Si dangling bond (backed by three O) with P in place of the Si near the interface of SiO2 on Si(001) (model 2), 2.6 Å into the a-SiO2 from interface 1 | HSE06 (remark: one site in one model; shallow levels aren't counted) | stable charge across the gap of Si 0.00 e